{"formula": "Sr2IrVO6", "sg": "I4/m", "xc": "revTPSS", "remark": "doubtful: the gap is so narrow that the bands may be inverted", "hole conductivity effective mass (directional harmonic mean) [m_e]": 1.756}
{"formula": "FRb2Te2Y", "sg": "Cmmm, #65", "xc": "HSE06@PBE", "calculated energy gap [eV]": 1.7}
{"formula": "AlAs3Ga4P2", "sg": "R3m, #160", "case": "-1% biaxial strain in the (0001) plane", "xc": "LDA", "remark": "doubtful", "CBM effective mass [m_e]": 0.09}
{"formula": "Fe3InO6", "sg": "R3, #146", "case": "+1% biaxial strain in the (0001) plane", "xc": "PBEsol", "strain along the (0001) plane normal [%]": -1.043}
{"formula": "LiMn2O4Sc", "sg": "P4/nmm, #129", "xc": "r2SCAN", "magnetic moment [μB/atom]": 0.0}
{"formula": "AlGa5N4P2", "sg": "P3m1, #156", "case": "-4.5% biaxial strain in the (0001) plane", "xc": "PBE", "electronic DOS in a window of about ±0.4 eV centered on the Fermi energy [states/eV per atom]": 0.122, "ΔE vs. the undeformed cell [meV per atom]": 48.44, "average in-plane stress (σ_xx + σ_yy)/2 (tensile > 0) [GPa]": -12.69}
{"formula": "Se4SiSn", "sg": "C2, #5", "xc": "SCAN", "CBM effective mass [m_e]": 0.44}
{"formula": "RuSi2", "sg": "I4/mmm", "expt.": "RuSi2 (phase not stated): formation enthalpy -16 kcal/mol (298 K)", "xc": "AM05", "remark": "doubtful: it includes the strain energy of another functional's geometry", "formation energy from the elements [eV atom⁻¹]": -0.4}
{"formula": "CaSnS2", "sg": "Cmmm", "xc": "PBEsol", "formation energy from the elements [eV atom⁻¹]": -1.3}
{"formula": "Be12Cr", "sg": "I4/mmm, #139", "expt.": "saturation moment per atom 0.023 μB (Mn12Th type)", "xc": "PBEsol", "magnetic moment [μB/atom]": 0.1}
{"formula": "AgCu4In", "sg": "P-6m2", "xc": "MACE-MPA-0 (machine-learned potential)", "lowest zone-center optical phonon frequency (negative if imaginary) [cm^-1]": -70.20}
{"formula": "cadmium hafnate", "sg": "Cm, #8", "xc": "HSE06@PBE", "calculated energy gap [eV]": 3.7}
{"formula": "alpha-GeSe", "sg": "Pnma", "expt.": "band gap 1.16 eV (orthorhombic)", "xc": "HSE06@PBE", "calculated energy gap [eV]": 1.1}
{"formula": "HfPtSe4", "sg": "P2/m, #10", "xc": "MACE-MPA-0+D3(BJ) (machine-learned potential)", "shear modulus (VRH average) [GPa]": 17.59, "Hill-averaged Young's modulus [GPa]": 46.35, "VRH Poisson's ratio": 0.317}
{"formula": "In2NP", "sg": "P3m1", "xc": "LDA", "lowest zone-center optical phonon frequency (negative if imaginary) [cm^-1]": 58.27}
{"formula": "In2N5Sc2Y", "sg": "Cmcm, #63", "xc": "PBE", "atomic volume [A^3/atom]": 13}
{"formula": "caesium iodide", "sg": "P6_3/mmc, #194", "case": "at 1 GPa", "xc": "PET-MAD-S 1.6 (machine-learned potential)", "c44 [GPa]": 11.28}
{"formula": "BiSbSeTe2", "case": "sheet", "xc": "HSE06", "calculated minimum direct energy gap [eV]": 1.375}
{"formula": "CuN2NaTi", "sg": "P-4m2, #115", "xc": "PBEsol", "atomic volume [A^3/atom]": 14}
{"formula": "BiTe4V", "sg": "P2/m, #10", "case": "-1.2% biaxial strain in the (001) plane", "xc": "PBEsol", "distance from tellurium to the furthest atom in its first coordination sphere [angstrom]": 2.693, "strain along the (001) plane normal [%]": 0.733}
{"formula": "Al2AsP", "sg": "P3m1, #156", "case": "-3% biaxial strain in the (11-20) plane", "xc": "PBEsol", "hole conductivity effective mass (directional harmonic mean) [m_e]": 0.373, "ΔE vs. the undeformed cell [meV per atom]": 18.82, "average in-plane stress (σ_xx + σ_yy)/2 (tensile > 0) [GPa]": -4.526}
{"formula": "2H-CuO2Y", "case": "at 12 GPa", "xc": "PBE", "remark": "without LO-TO splitting", "highest Γ-point phonon frequency [cm^-1]": 775}
{"formula": "CaPb9Co2", "sg": "P6/mmm", "xc": "PET-OMat-S (machine-learned potential)", "bulk modulus B_0 [GPa]": 41}
{"formula": "BaBiNiO6Sr", "sg": "F-43m, #216", "xc": "MACE-MPA-0 (machine-learned potential)", "atomic volume [A^3/atom]": 14}
{"formula": "zinc germanium dinitride", "sg": "P2_1/c, #14", "case": "+2% uniaxial strain along [100], other dimensions held", "expt.": "unstrained ZnGeN2 (Pna21): band gap 3.2 eV", "xc": "PBE", "calculated energy gap [eV]": 1.4}
{"formula": "Ta3W2", "sg": "Fmmm, #69", "case": "-1% uniaxial strain along [100]", "xc": "EAM (force field)", "atomic volume [A^3/atom]": 17}
{"formula": "IrRu", "sg": "P4/mmm, #123", "xc": "revPBE", "electronic DOS in a window of about ±0.2 eV centered on the Fermi energy [states/eV per atom]": 0.958, "⟨v_F⟩ [10⁵ m/s]": 6.578}
{"formula": "Co2NiP2Rh", "sg": "P-62m, #189", "case": "at 5 GPa", "xc": "vdW-DF-cx", "remark": "doubtful", "electronic DOS in a window of about ±0.4 eV centered on the Fermi energy [states/eV per atom]": 0.805, "degree of spin polarisation around E_F [%]": -14.01}
{"formula": "GePt2Si", "sg": "P2_1, #4", "xc": "LDA", "atomic volume [A^3/atom]": 15}
{"formula": "CoSiV", "sg": "P-62m, #189", "xc": "PBEsol", "formation energy from the elements [eV atom⁻¹]": -0.6}
{"formula": "Bi2SeTe2", "sg": "R-3m, #166", "xc": "PBE+D3(BJ)", "atomic volume [A^3/atom]": 32}
{"formula": "AlAs4B2Ga", "sg": "Pmm2, #25", "xc": "rVV10", "calculated energy gap [eV]": 0.7}